DFT results

## trigonal ordered Cd₀.₅Mg₀.₂₅Zn₀.₂₅S₀.₅Se₀.₅ (P3m1), (1,1) superlattice
MACE-MPA-0 (machine-learned potential) results
compression modulus: 49 GPa

## monoclinic ordered Mg₀.₂₅Zn₀.₂₅Cd₀.₅Se (Pc), (2,2) superlattice
MACE-MPA-0+D3(BJ) (machine-learned potential) results
compression modulus: 49 GPa

## wurtzite AlAs
GGA-PBEsol results
compression modulus: 72 GPa
experiment: AlAs (F-43m): bulk modulus 77.2 GPa

## monoclinic HgZnSiSe₂S₂ (C2), (1,1) superlattice
PET-OMAD-S (machine-learned potential) results
compression modulus: 40 GPa